DFT results

| Compound | Space group | System | Theory | Calculated E_g [eV] |
|---|---|---|---|---|
| HfNb3Ru2Zn2 | I4mm | - | DFT-HSE06 | 0.00 |
| BiGaO3 | Cm | - | DFT-HSE06 | 3.45 |
| CaHfO3 | R3c | - | PBEsol0 | 7.14 |
| Nb2W3Mo4 | P-3m1 | +1% biaxial strain in the (0001) plane, other dimensions held | DFT-PBEsol | 0.00 |
| Mg6ZnGa | Pm-3 | - | r2SCAN+D3(BJ) | 0.00 |
| Sc2InAlN4 | Cmmm | -3% biaxial strain in the (100) plane | DFT (LDA) | 0.51 |
| InHCl | I4/mmm | pressure: 6 GPa | r2SCAN-L | 2.21 |
| InSnSb | P6_3mc | uniaxial strain ∥ [0001]: +1.2% | DFT-r2SCAN | 0.00 |